strained cells' stresses (r2SCAN+rVV10) run on chalcopyrite CdSiSb2 finished: longitudinal modulus used as AMSET input = 88 GPa
strained cells' stresses (r2SCAN+rVV10) run on Pb3SnTe4 in R-3m, temperature: 600, bands: hse06, carriers: holes, doping: 19 finished: longitudinal modulus used as AMSET input = 83 GPa
strained cells' stresses (r2SCAN) run on Li2HgSnTe4 in I-42m finished: longitudinal modulus used as AMSET input = 42 GPa
strained cells' stresses (r2SCAN) run on Sn7SiO16 in Immm finished: longitudinal modulus used as AMSET input = 350 GPa